compound; symmetry; system; functional; remark; result
amorphous Al2O3 with 7.2 OH/nm²; -; reaction GeCl4 → GeCl3* + Cl*, 1.11 nm² cell; ωB97M-V//r²SCAN+rVV10; "r2SCAN+rVV10 missed its lab check on barriers; a lower path may exist; one patch of a glass that a learned potential made; the saddle may be that of another motion; the slab has a lower form"; transition-state energy (relative to the separated reactants) -0.02 eV
SiO2/Si(001) stack; -; "O atom (bonded to 2 Si at 1.64 to 1.66 Å with an angle of 134°; 2.7 Å from the defect's centre; 3.1 Å into the amorphous SiO2 from the interface) at an O vacancy (charge 0; 5.3 Å into the amorphous SiO2 from the interface) in a stack"; HSE06 ΔSCF; "atoms' shifts narrowly missed their lab check; one small model of the interface"; core-level O 1s binding-energy shift (relative to the mean line inside the amorphous SiO2 without the defect) -0.50 eV
amorphous InGaZnO4 generated with a cooling rate of 270 K/ps; -; "In atom (bonded to 5 O; 2.60 Å from the defect) at an O vacancy (charge +2; the missing O was bonded to 2 In and 2 Zn; nearest metals Zn at 1.6 Å, Zn at 1.9 Å, In at 2.5 Å, In at 2.6 Å and Ga at 3.0 Å)"; LAK on r²SCAN geometries; "such values missed their lab check, which had only other elements; a learned potential made the glass; includes a lasting rearrangement of the glass"; quadrupole coupling C_Q of ¹¹⁵In 236 MHz
free-standing (-111) slab of monoclinic (P21/c) HfO2 with 5 cation layers; -; in-plane lattice relaxed, with areas as cut, bare; one-shot HSE06 on r²SCAN+rVV10 orbitals and geometries; not checked against measurements; "surface energy (mean of both faces) 1.10 J/m²; energy relative to the bulk monoclinic (P21/c) phase 300.4 meV per cation"
free pair of neutral hydrogen and tungsten atoms; -; lowest electronic state found, spin-unrestricted; scalar-relativistic MP2; unlike r2SCAN's; "net number of unpaired spins (0.6 Å apart) 3; net number of unpaired spins (0.7 Å apart) 3; net number of unpaired spins (0.8 Å apart) 3"
SiO2 on Si0.75Ge0.25(001) strained to Si; -; "Ge atom (bonded to 3 Si at 2.38 to 2.39 Å and 1 Ge at 2.42 Å; 3.7 Å from the defect's centre; 4.8 Å into the Si0.75Ge0.25 from the interface) at a Si vacancy (charge -1; spin moment 1 μB; 4.8 Å into the Si0.75Ge0.25 from the interface) in a stack"; HSE06 ΔSCF; "atoms' shifts narrowly missed their lab check; one small model of the interface; the alloy is an ordered stand-in; the mean of any spin-split line"; core-level Ge 2p binding-energy shift (relative to the mean line inside the Si0.75Ge0.25 without the defect) -0.50 eV
α-quartz SiO2; P3221; As on Si's site next to Hf on Si's site, charge +1, atom: As with 4 O at 1.67 to 1.68 Å, part of the defect; r²SCAN ΔSCF; such values missed their lab check; "core-level As 3d binding-energy shift (relative to As on Si's site at charge +1) -0.33 eV; initial-state part of the As 3d shift (relative to As on Si's site at charge +1) -0.29 eV; final-state (screening) part of the As 3d shift (relative to As on Si's site at charge +1) -0.04 eV"
gaseous LaF2⁺; -; singlet, cation of: lanthanum difluoride; ωB97X-D3(BJ); -; "Hirshfeld charge on the La atom 1.62 e; Hirshfeld charge on each F atom -0.31 e"
CH2NH2(a) → CHNH2(a) + H(a) on the Si-terminated (10-12) face of TaSi2; -; -; harmonic transition-state theory on rev-vdW-DF2; this method missed its lab check on barriers; "log10 of the forward rate constant in s⁻¹ (200 °C) 1.3; log10 of the forward rate constant in s⁻¹ (300 °C) 3.3; log10 of the forward rate constant in s⁻¹ (400 °C) 4.8"
AuLa2P2O; C2/m; r2SCAN structure, axes b < c < a; PBEsol + Boltzmann transport with a constant mean free path; "the same calculation in r2SCAN missed its lab check; its Fermi surface is small, so slight doping could change this greatly; it has a gap, or nearly one, in some functional, so may be no metal; so anisotropic that a polycrystal's value can lie far from the mean"; "apparent carrier density from the size of the mean Hall coefficient at 295 K 0.0589 ×10²² cm⁻³; Hall mobility at 295 K per nm of mean free path 6.74 cm²/(V s)"
zinc-blende GaSb; -; Sn-for-Ga substitution (SnGa), charge +1, no free-carrier scattering, 1e20 defects/cm³, 300 K, relaxation-time approximation; HSE06 (partly with r²SCAN force constants) + T-matrix and Boltzmann transport; "the same calculation in r2SCAN missed its lab check on dopants that give free carriers; the defect's scattering is probably a little low"; "phonon frequency (below which 50% of the heat is carried) 1.1 THz; phonon mean free path (below which 50% of the heat is carried) 640 nm"
aqueous conversion of [Co(C4H4O6)(H2O)3] (octahedral, quartet, ligand bound by 1 alcohol OH and 2 carboxyl O, protonated at alcohol O and coordinated alcohol O) to [Co(C4H4O6)(H2O)5] (octahedral, quartet, ligand bound by 1 carboxyl O, protonated at alcohol O ×2); -; "balanced by liquid water; ligand, in any protonation state: L-tartrate"; ωB97M-V/SMD//B3LYP-D4 with 12 explicit outer waters and a learned potential's vibrations; "not checked against measurements; unsure by about 10 kJ/mol"; standard Gibbs energy change at 25 °C 8.0 kJ/mol